compound & symmetry & functional & result \\
\hline
WOF$_{3}$ & Immm & r2SCAN+rVV10 & crystal density 7.02 g/cm3; ΔE vs. competing phases 107 meV per atom; cohesive energy per atom 5.37 eV per atom; N(E$_{F}$) 0.26 per eV per atom \\
RbRa2Ta3O10 & Amm2 & r2SCANh & net spin moment 0.00 μB per atom \\
Tl2GeMoF6 & Fm-3m & r2SCAN+U & crystal density 6.05 g/cm3; ΔE vs. competing phases 425 meV per atom \\
KAuF$_{2}$ & I4$_{1}$/amd & r²SCAN & computed electronic band gap 2.72 eV \\